Compound  Symmetry  Case  Method  Remark  Energy relative to the P21/c order [meV/atom]
ordered Sn0.5Ge0.5Se  Pmn2_1, no. 31  -  DFT-PBEsol  doubtful: it includes the strain energy of another functional's geometry  1.268
CaMgO4 (calcium magnesium oxide)  R-3, no. 148  ordered P-1 structure with 50% unlike-atom pairs  hybrid DFT (HSE06)  -  25.99